Calculated properties

Compound & Functional & Remark & Result \\
\hline
a-Ta$_{0.6}$Zr$_{0.4}$O$_{2.3}$–GaN interface & dielectric-dependent PBE0 & a learned potential made the glass & calculated dielectric film band gap (E$_{g}$) 5.486 eV \\
tetragonal MoO$_{2}$(101)/cubic Na$_{2}$Te(110) stack & r²SCAN+rVV10 & - & shortest interfacial contact distance 2.28 Å; interface dipole 0.34 eV \\
Cu/AlSb(110) interface & DFT-r2SCAN & - & interfacial energy σ 0.86 J m-2 \\
amorphous Y0.8B0.2O1.5 on 4H-SiC & dielectric-dependent PBE0 & a learned potential made the glass & calculated dielectric film band gap (E$_{g}$) 6.098 eV \\